Calculated properties

crystal; space group; system; method; remark; result
OH-terminated α-cristobalite SiO2(101), 4.9 single SiOH/nm²; -; "reaction O-SiCl3* + H2O → O-SiCl2(OH)* + HCl (co-reactant's ligand exchange; following O-H* + SiCl4 → O-SiCl3* + HCl; the grafted Si is bonded to one O of the surface), surface cell area 1.63 nm²"; transition-state theory on ωB97M-V//r2SCAN+rVV10 with a CCSD(T) cluster correction; "r2SCAN+rVV10 missed its lab check on barriers; a higher saddle may lie on the way"; "log10 of the reaction rate per free site in s⁻¹ from the gas at 1 Torr and 100 °C -2.4; log10 of the reaction rate per free site in s⁻¹ from the gas at 1 Torr and 200 °C -1.8; log10 of the reaction rate per free site in s⁻¹ from the gas at 1 Torr and 300 °C -1.5; log10 of the reaction rate per free site in s⁻¹ from the gas at 1 Torr and 400 °C -1.2; log k (base 10, s⁻¹) referenced to the adsorbed state, T = 100 °C 0.2; log k (base 10, s⁻¹) referenced to the adsorbed state, T = 200 °C 2.5"
non-crystalline In–Ga–Zn oxide with [In]:[Ga]:[Zn] = 3:1:2; -; "O atom (bonded to 1 In, 1 Ga and 2 Zn; 3.65 Å from the defect) at an O vacancy (charge +2; the missing O was bonded to 1 In, 2 Ga and 1 Zn; nearest metals Zn at 2.0 Å, In at 2.1 Å, Ga at 2.2 Å, Ga at 2.3 Å and In at 3.7 Å)"; LAK on r2SCAN geometries; "such values missed their lab check; a learned potential made the glass; includes a lasting rearrangement of the glass"; ¹⁷O quadrupolar coupling constant C_Q -3.00 MHz
CH3OH_ads on molybdenum (321); -; -; r2SCAN+rVV10//rev-vdW-DF2; the same calculation in rev-vdW-DF2 missed its lab check on binding energies; "ΔG_ads (harmonic approximation, 200 °C, 10 Pa) 0.00 eV; ΔG_ads (harmonic approximation, 300 °C, 10 Pa) 0.23 eV; ΔG_ads (harmonic approximation, 400 °C, 10 Pa) 0.47 eV"
OH-terminated amorphous Al2O3 (7.2 OH nm⁻²); -; "reaction O-H* + MoCl5 → O-MoCl4* + HCl at a full inhibitor layer of ethanethiol (bound by EtSH + OH* → C2H5S* + H2O; 4.5 per nm²), less one molecule per cell,, 1.11 nm² surface unit cell"; rev-vdW-DF2//r2SCAN+rVV10; "not checked against measurements; one patch of a glass that a learned potential made; the slab has a lower form"; "saddle-point energy relative to the isolated reactants -0.54 eV; ΔE‡ (from the adsorbed state) 0.75 eV; change in transition-state energy on inhibition, inhibited minus uninhibited, most favourable site on each surface 0.47 eV; ΔE_rxn (separated reactants → adsorbed products) -1.23 eV; overall energy change of reaction from isolated reactants to isolated products -1.01 eV"
polar Pca2₁ HfO2 containing Sr on 3.12% of cation sites together with compensating O-site vacancies on 1.56% of O sites; -; (001) thin film under +3% biaxial strain, one quasirandom Hf31SrO63 supercell; r2SCAN+rVV10; -; "calculated density 9.871 g/cm^3; effective polar phonon wavenumber 264 1/cm"
gaseous Y(SH)⁻; -; doublet, anion of: (sulfanyl)yttrium; ωB97X-D3(BJ); -; Y-S internuclear distance 2.586 Å
InGaZnO4; P2/m; Li on Zn's site next to N on O's site, Ga and Zn ordered in rows, charge +1, spin 1/2, on the O site with 2 Ga and 2 Zn at a mean 2.03 Å, about C1 symmetry, nucleus: Ga with 4 O at 1.87 to 2.06 Å and 1 N at 2.10 Å, 2.1 Å from the atom with the most spin; DD-PBE0 on HSE06 geometries; "this charge is never the stable one; the isotropic part lacks core polarization"; "gallium-69 contact hyperfine constant 4.42 MHz; Ga-69 dipolar hyperfine constant A_dip (A∥ = A_iso + 2A_dip) 7.94 MHz"
bixbyite In2O3; Ia-3; Ir on In's site, in its lowest form at each charge; DD-r2SCAN; not checked against measurements; "V_rel (q = 0) -5.2 Å3; slope of the defect formation energy versus biaxial strain in the (001) plane (tensile positive) for charge state 0 60 meV/%; strain sensitivity of the defect formation energy under [110] uniaxial tensile stress, signed minimum over orientations (q = 0) 10 meV/%; maximum ∂E_form/∂ε over orientations, uniaxial tension along [110] with lateral relaxation, charge state 0 32 meV/%"
amorphous GaZnO_x (Ga/Zn = 1/1); -; "Ga atom (neighbours O at 1.81, 1.81, 1.83 and 1.88 Å; nearest metal Zn at 2.93 Å; 2.37 Å from the defect) at interstitial H (charge +1; as a hydroxyl; nearest metals Ga at 2.4 Å, Ga at 2.5 Å, Ga at 2.5 Å, Zn at 2.6 Å and Zn at 2.7 Å)"; HSE06 on r2SCAN geometries; "such values missed their lab check; a learned potential made the glass"; "⁷¹Ga NMR quadrupolar coupling parameter C_Q 16.1 MHz; EFG tensor asymmetry 0.73"
W(110), with half a layer of O in threefold hollows (2×1) versus amorphous HfO2 with 6.7 OH per nm²; -; initial uptake of tetrakis(dimethylamido)hafnium with no inhibitor, precursor at 10 Pa; transition-state theory on optB88-vdW//r2SCAN+rVV10 (no better than guessing on published processes); "r2SCAN+rVV10 missed its lab check on sticking probabilities; first steps on ideal surfaces, not a film's selectivity; one patch of a glass that a learned potential made; this approach missed its lab check on selectivity; uptake on O-covered W may be too high"; "log10 of the uptake rate on O-covered W over that on HfO2 (150 °C) 0.0; log10 of the uptake rate on O-covered W over that on HfO2 (250 °C) 0.0; log10 of the uptake rate on O-covered W over that on HfO2 (350 °C) 0.0"
Si dangling bond back-bonded to three Si atoms near the interface of a Si(001)/SiO2/HfO2 stack; -; 0.6 Å into the Si from interface 4, the lower (001) face of Si against SiO2, total charge 0, reaction: Si-H + H2O → Si-OH + H2; HSE06 + transition-state theory with a kT/h prefactor; "one path at one site in one model; an end point may not be fully relaxed; more than one step, with one saddle converged; the products have a lower arrangement; not checked against measurements"; "log10 kr (s⁻¹, ZPE-corrected, T = 125 °C) -8.7; log10 kr (s⁻¹, ZPE-corrected, T = 400 °C) 0.4"
amorphous InGaO_x (In/Ga = 1/5); -; "Ga atom (bonded to 4 O; 3.87 Å from the defect) at an O vacancy (charge +2; the missing O was bonded to 1 In and 2 Ga; nearest metals Ga at 2.0 Å, In at 2.4 Å, Ga at 2.5 Å, Ga at 3.4 Å and Ga at 3.7 Å)"; LAK on r2SCAN geometries; "such values missed their lab check; a learned potential made the glass; the structure isn't a minimum in HSE06; includes a lasting rearrangement of the glass; the sign means little, as η is near 1"; ⁷¹Ga NMR quadrupolar coupling parameter C_Q 21.7 MHz